{"compound": "Sc8FeRu3Pd4", "space_group": "I4/mmm", "method": "SevenNet-0 (machine-learned potential)", "shear modulus (VRH average) [GPa]": 16.87, "Young's modulus E in the Hill approximation [GPa]": 48.59, "maximum phonon frequency at Γ (simulation cell) [cm^-1]": 257.1, "ΔE_mix vs. P4/mmm Sc2RuPd and P4/mmm Sc2FePd [meV per atom]": -1.193, "ν_VRH": 0.440, "polycrystalline longitudinal sound velocity [km/s]": 4.761}